wurtzite CdS (P63mc) with Ga on 2.78% of the Cd sites (5.5×10²⁰ cm⁻³), periodic array of neutral dopants, at the undoped r2SCAN+rVV10 lattice, no spin-orbit coupling / HSE06 on r2SCAN geometries (remark: this method missed its lab check) / Burstein–Moss shift ΔEBM (undoped host, rigid bands, same electron concentration): 1.106 eV / m*e,opt of the undoped host in the RBA at matched carrier density: 0.358 m₀ / unscreened plasma energy of the undoped host in the rigid-band approximation at the same electron concentration: 1.46 eV
F-43m ZnSe with [As_Se] = 1.4×10²¹ cm⁻³ (6.25% of Se sites), periodic neutral impurities, r2SCAN lattice of the undoped host, spin-orbit coupling neglected / LAK on r2SCAN geometries (remark: the same calculation in HSE06 missed its lab check) / increase in the optical absorption threshold energy: 0.185 eV
bulk InSb (F-43m) in which 6.25% of the antimony sites are occupied by sulfur (impurity density 9.0×10²⁰ cm⁻³), periodically arranged neutral impurities, cell dimensions from r2SCAN+rVV10 for the undoped crystal, no spin-orbit interaction / HSE06 on r2SCAN geometries (remark: this method missed its lab check; the sampled k-points may miss some valleys) / optical band gap widening (undoped host, same electron concentration, jellium background): 1.192 eV / optical effective mass of the undoped host with the same number of electrons added in a jellium background: 0.199 m₀ / unscreened free-carrier plasma energy of the undoped crystal with as many electrons and a uniform neutralising background: 2.50 eV